Simulation summary

Calculations on ordered CdSe<sub>0.2</sub>S<sub>0.8</sub> (No. 36) with DD-RSH-CAM with spin-orbit coupling yield a calculated bandgap of 2.6 eV.